Computed values

## HfZrO4 in Pc, Si on Hf's site next to interstitial H, polar orthorhombic phase, Hf and Zr in alternate (001) planes, charge -1, C1 symmetry, local vibrational mode: the 2nd highest of 6, a bend or wag of H across its bond to Si
PBEsol at r²SCAN's lattice results
wave number within the harmonic approximation: 881 cm⁻¹

## the reaction W(CH3)3* → W(CH3)2* + CH3* on W(110)
RPBE//rev-vdW-DF2 results
remark: this method puts whole depositions too far uphill
reaction energy for separately adsorbed reactants and products: -0.74 eV